ZrTiGe2 (Amm2), +1.5% uniaxial strain along [100] by PET-OMat-S (machine-learned potential) → V/N 18 A^3/atom
α-cristobalite silica by PET-OMat-S (machine-learned potential) → energy relative to the P3221 phase -5.25 meV atom⁻¹
Ta4AlC3 (P63/mmc), +2.4% biaxial strain in the (0001) plane by r2SCAN → lattice strain Δd/d_0 of the (0001) planes -1.732 %
Al4TeSe2S (P3m1, no. 156), biaxially strained by -1.5% in the (0001) plane by PBE+D3(BJ) → energy relative to the unstrained structure 4.107 meV atom⁻¹, mean in-plane stress (negative in compression) -1.742 GPa
3R-molybdenum diselenide by PBE+D3(BJ) → V/N 20 A^3/atom
PtZrSe4 (P2/m, no. 10), under 6 GPa by PBE+D3(BJ) → V/N 20 A^3/atom
Be2LiBO3F2 (R32, no. 155) by GW (G₀W₀@PBE) → theoretical lowest direct band-gap energy E_dir 9.291 eV
FeRbCs3O3 (P-1, no. 2) by PBE+U → maximum atom-resolved spin moment 3.660 Bohr magnetons
ordered Zr0.75Ti0.25Si (Pm, no. 6), [010] axis strained uniaxially by -1% by r2SCAN → V/N 17 A^3/atom
ordered In0.5Ga0.5N (P3m1, no. 156), under 8 GPa by r2SCAN → V/N 13 A^3/atom
Ni4YB (P6/mmm, no. 191) by rev-vdW-DF2 → density of electronic states g(E) within roughly 0.4 eV on either side of the Fermi level 0.575 states/eV per atom
Ta2ZrHfO8 (Pmmm, no. 47) by r2SCAN → density of electronic states g(E) within roughly 0.4 eV on either side of the Fermi level 0.350 states/eV per atom
CaC2-type barium peroxide by PBEsol → CBM effective mass 0.56 m0
TaBSi2 (P3m1, no. 156) by PBEsol (remark: without LO-TO splitting) → highest optical phonon frequency at Γ 501 cm⁻¹
NiCo4Si10 (C2/m, no. 12), [001] axis strained uniaxially by +0.8% by GFN1-xTB (tight binding) → energy relative to the unstrained structure 0.225 meV atom⁻¹, uniaxial stress σ (positive in tension) 0.624 GPa
MoCrO6 (P4/mbm, no. 127) by r2SCAN → theoretical band gap E_g 0.0 eV